{"formula": "diamond-cubic Ge", "case": "B–S defect pair (B_Ge–S_Ge), at the measured lattice, charge 0, spin 1/2, about Cs symmetry, nucleus: Ge with 4 Ge at 2.42 to 2.44 Å, 2.42 Å from the atom with the most spin", "xc": "r2SCAN on HSE06 geometries", "remark": "rough, as it's sensitive to the k-mesh; the isotropic part lacks core polarization", "isotropic component of the germanium-73 hyperfine tensor [MHz]": -5.68, "b(⁷³Ge) (hyperfine tensor with A∥ = a + 2b) [MHz]": -1.85}